Calculated properties

RbCaCl3 in R3c, #161, neutral Rb_Ca defect, 40-atom simulation cell by DFT (r2SCAN) → average outward relaxation of the first-neighbor shell around the defect 0.313 angstrom, maximum host-atom displacement Δr_max 0.607 angstrom
Ni3AgSn2Sb in Cm, #8, (010) facet, 6.2 Å thick film by DFT (LDA) (remark: doubtful: it includes the strain energy of another functional's geometry) → surface energy 1.19 J/m2
Hf2ZrCN2 in Immm, #71 by PET-OMat-S (machine-learned potential) (remark: without LO-TO splitting) → highest phonon wavenumber at q = 0 (without LO–TO splitting) 591 cm^-1
BaSr2CrF8 in P-1 by DFT-PBEsol → G_Hill 22.66 GPa, Hill-averaged Young's modulus 58.33 GPa, largest local magnetic moment (spin contribution) 3.167 Bohr magnetons, Poisson's ratio (Voigt–Reuss–Hill average) 0.287, longitudinal wave velocity of the polycrystalline aggregate 4.164 km/s, speed of sound (shear waves, polycrystal) 2.276 km/s
InAlSe3 in R3m, sheet, 1 layer by LDA+SOC (remark: doubtful: it includes the strain energy of another functional's geometry) → ΔEf -0.57 eV/atom
RaSrCdSb2 in Cmc21, #36 by hybrid DFT (HSE06) → a 4.887 angstrom, cell length b 19.09 angstrom, lattice parameter c 7.880 angstrom, density 6.048 g/cc, avg. NN distance rNN 3.141 angstrom, minimum nearest-neighbour distance 2.908 angstrom
ordered Cd0.5Hg0.5Te in P3m1, #156, (11-20) facet, 9.2 Å thick film by DFT-PBEsol → VBM depth below vacuum 5.21 eV
TiCu2Al in Fm-3m, Ta substituting for Cu, 1 in 16 by rev-vdW-DF2 → density of states N(E) averaged over approximately EF ± 0.4 eV 0.505 states/eV per atom
GaO in Immm, (100) surface, 9.8 Å film by OFR2 → EA 3.89 eV
Y4PtIn3, (110) film, about 10 Å thick (on the ordered crystal's own axes) by HISS (remark: doubtful: this k-mesh is coarse for a metal) → WF 3.53 eV
MgCdTe2 in C2/m by hybrid DFT (HSE06) → calculated VBM–CBM gap 0.00 eV
Ca2RhPt3Sn4 in P-4m2, #115, neutral V_Sn defect (site 1 of 3), 30-atom simulation cell by HSEsol → density of states N(E) averaged over approximately EF ± 0.4 eV 0.424 states/eV per atom